Computed values

crystal  space group  functional  result
BiIn$_2$SnSe$_4$  #10  r²SCAN+rVV10  Bi 6s electron count per atom (filled states) 2.0; occupied Bi 6s band centre relative to E$_F$ -11.01 eV; Bi 6p electron count per atom (filled states) 2.4; In 5s electron count per atom (filled states) 1.6; occupied In 5s band centre relative to E$_F$ -4.02 eV; In 5p electron count per atom (filled states) 1.3
Ag$_2$Cu$_2$TiS$_4$  #121  r²SCAN  stiffness coefficient c$_{11}$ 102 GPa; stiffness coefficient c$_{12}$ 40.5 GPa; stiffness coefficient c$_{13}$ 50.2 GPa; stiffness coefficient c$_{33}$ 92.1 GPa; stiffness coefficient c$_{44}$ 15.9 GPa; stiffness coefficient c$_{66}$ 33.5 GPa
Y$_8$RhGa$_3$  #186  r²SCAN  avg. Bader charge (Y) 1.33 e; avg. Bader charge (Rh) -3.34 e; avg. Bader charge (Ga) -2.44 e
K$_2$Na(O$_2$)$_4$  #2  r²SCAN  density of states effective mass for electrons 4.6 m₀; conduction band effective density of states N$_c$ at room temperature 2.5e+20 cm^-3; E(next same-spin CB) − E(lowest CB) 0.04 eV; energy separation to the opposite-spin conduction band minimum 4.20 eV; m$_h$ 3.5 m₀; effective hole mass for density of states calculations 4.9 m₀
Sr$_2$Ca$_6$IrAu  #225  r²SCAN  unscreened Drude plasma energy 3.14 eV; lowest bulk plasmon energy 4.54 eV; energy width of the transparent range above the plasmon 0.00 eV; negative of the ratio of the real to the imaginary part of the permittivity at 633 nm 0.74; α$_s$ (opaque sample) 38 %; visible light transmission (VLT) through a 10 nm film 48 %
Ti$_3$VGe$_2$C$_2$  #156  r²SCAN  Ge 4p electron count per atom (filled states) 2.9; occupied Ge 4p band centre relative to E$_F$ -3.38 eV; C 2p electron count per atom (filled states) 3.3; occupied C 2p band centre relative to E$_F$ -3.90 eV
K$_5$Y$_2$Si$_4$O$_{13}$F  #11  r²SCAN  minimum silicon–oxygen bond distance d$_{min}$ 1.60 Å; minimum yttrium–oxygen bond distance d$_{min}$ 2.17 Å; minimum yttrium–fluorine bond distance d$_{min}$ 2.44 Å; minimum potassium–fluorine bond distance d$_{min}$ 2.65 Å; minimum potassium–oxygen bond distance d$_{min}$ 2.73 Å
Ca$_2$YTe$_3$  #71  r²SCAN+rVV10  ρλ figure of merit along the worst transport axis 32.2 ×10⁻¹⁶ Ω m²
Zr$_2$In$_5$  #127  r²SCAN  mean imaginary part of the interband dielectric function from 800 to 2500 nm 37
Li$_2$CdCoF$_6$  #146  r²SCAN+U  magnetic polarization J 0.32 T
Ba$_2$Co$_5$P$_4$  #12  r²SCAN  stiffness coefficient c$_{11}$ 235 GPa; stiffness coefficient c$_{12}$ 11.7 GPa; stiffness coefficient c$_{13}$ 52.3 GPa; stiffness coefficient c$_{22}$ 187 GPa; stiffness coefficient c$_{23}$ 65.3 GPa; stiffness coefficient c$_{33}$ 144 GPa
Y3Mg3Pd2Al  P-62m  r²SCAN  minimum magnesium–aluminum bond distance d$_{min}$ 2.79 Å; minimum magnesium–palladium bond distance d$_{min}$ 2.86 Å; minimum yttrium–palladium bond distance d$_{min}$ 3.06 Å
La$_2$WO$_6$  #61  r²SCAN  O 2p electron count per atom (filled states) 4.8; band center ε_2p − E$_{VBM}$ of occupied O states -1.87 eV
C$_{13}$H$_{19}$ClO$_3$  #4  r²SCAN+rVV10  VB1–VB2 splitting 0.00 eV
elpasolite-type (NH$_4$)$_2$NaCrF$_6$  -  HSE06  calculated band gap E$_g$ 5.89 eV
CsPrS$_2$  #194  r²SCAN+rVV10  ab-plane hole mass 1.2 m₀; hole effective mass along the c axis 6.2 m₀
K2BiMoO4(PO4)  Ibca  r²SCAN  stiffness coefficient c$_{11}$ 109 GPa; stiffness coefficient c$_{12}$ 38.0 GPa; stiffness coefficient c$_{13}$ 22.5 GPa; stiffness coefficient c$_{22}$ 117 GPa; stiffness coefficient c$_{23}$ 26.4 GPa; stiffness coefficient c$_{33}$ 86.2 GPa
NaSb  P21/c  r²SCAN+rVV10  Sb 5s electron count per atom (filled states) 1.7; band center ε_5s − E$_{VBM}$ of occupied Sb states -8.92 eV; Sb 5p electron count per atom (filled states) 3.8; band center ε_5p − E$_{VBM}$ of occupied Sb states -2.14 eV
Pb$_3$WO$_6$  #14  r²SCAN+rVV10 shifted to the HSE06 gap  refractive index extrapolated to infinite wavelength 2.34; electronic contribution to the dielectric constant 5.47; index of refraction at 589 nm 2.46; birefringence Δn at long wavelengths 0.074; double refraction for 589 nm light 0.102; V$_d$ 14
Cl7Tl3U  P1, #1  r²SCAN+U  hole effective mass m$_h$* at 19° to the [111] axis 2.4 m₀; m$_h$* (5° from b) 8.0 m₀; hole effective mass m$_h$* at 10° to the [10$\bar{1}$] axis 8.3 m₀
MnPd$_2$Te$_6$  #12  r²SCAN+rVV10  ΔH$_f$ -0.32 eV/atom
LaAgAl$_4$  #12  r²SCAN  interband imaginary permittivity ε″ at 0.5 eV 97; interband imaginary permittivity ε″ at 0.75 eV 64; interband imaginary permittivity ε″ at 1 eV 50; interband imaginary permittivity ε″ at 1.25 eV 45; interband imaginary permittivity ε″ at 1.5 eV 38; interband imaginary permittivity ε″ at 2 eV 29
ScRuSn  #63  r²SCAN  Sn 5p electron count per atom (filled states) 2.9; occupied Sn 5p band centre relative to E$_F$ -3.15 eV
Li2Sr3Tl  P-3m1  r²SCAN  ρλ figure of merit along the worst transport axis 38.0 ×10⁻¹⁶ Ω m²